Computed values

Au3Li in Fmmm by optB88-vdW => electronic DOS in a window of about ±0.4 eV centered on the Fermi energy 0.236 states/eV per atom
TiCrC in P4/nmm by DFT-r2SCAN => electronic DOS in a window of about ±0.4 eV centered on the Fermi energy 0.320 states/eV per atom, frequency of the highest optical mode at Γ in the computed cell 674.3 cm-1
monoclinic La3As2 in C2/m, No. 12 by DFT-r2SCAN => electronic DOS in a window of about ±0.4 eV centered on the Fermi energy 0.773 states/eV per atom, frequency of the highest optical mode at Γ in the computed cell 175.5 cm-1
SnSi5As8 in Pm by DFT-PBEsol => electronic DOS in a window of about ±0.4 eV centered on the Fermi energy 0.222 states/eV per atom
orthorhombic V3Cr7W2 in Immm, No. 71 by BEEF-vdW => electronic DOS in a window of about ±0.4 eV centered on the Fermi energy 0.669 states/eV per atom, energy relative to the composition-weighted average of VW3 and VCr3 in their Fm-3m forms 16.63 meV per atom
GeSb3 in R-3m by DFT (LDA) (remark: doubtful) => electronic DOS in a window of about ±0.4 eV centered on the Fermi energy 0.368 states/eV per atom
trigonal Ti5MoC3N3 in P3m1, No. 156 by optB88-vdW => electronic DOS in a window of about ±0.4 eV centered on the Fermi energy 0.366 states/eV per atom
W3Pt6Co2Cu in Cmmm by optB88-vdW => electronic DOS in a window of about ±0.4 eV centered on the Fermi energy 0.955 states/eV per atom, degree of spin polarisation around E_F -44.72 %, largest on-site spin moment 1.812 Bohr magnetons